LAK on r2SCAN geometries predicts that a Ga atom (bonded to 4 O at 1.81 to 1.89 Å) (the higher in coupling of 2 such) in low-density non-crystalline InGaZnO<sub>4</sub> (mass density 4.75 g/cm³) (quenched, defect-free, sample ID 7) (remark: such values missed their lab check; a learned potential made the glass; the sign means little, as η is near 1) has a ⁷¹Ga C_Q of 17.3 MHz.